Calculated properties

CoNi2Pt (I-4m2) / r2SCAN / nearest neighbours (Co–Ni) 2.56 Å / nearest neighbours (Co–Pt) 2.56 Å / nearest neighbours (Ni–Ni) 2.56 Å